DFT results

formula & symmetry & system & theory & computed direct band gap [eV] & experiment \\
\hline
Al4Mg4CaSrN8 & P1 & +1.5% biaxial strain in the (001) plane & r2SCANh & 3.654 & - \\
Kr & Im-3m & at 1.5 GPa & MGGAC & 9.344 & Kr (solid, Fm-3m) at ambient pressure: band gap = 11.7 eV (from Wannier series limit, n=2 and 3 lines, optical exciton series) \\
Be2Zn3S3Te2 & R3m & +5.4% shear strain between [0001] and [1-100] & DD-r2SCANH & 1.923 & - \\
R-Nb2O5 & - & - & revPBE0 & 5.280 & Nb2O5 (orthorhombic, Pbam): band gap = 3.5 eV \\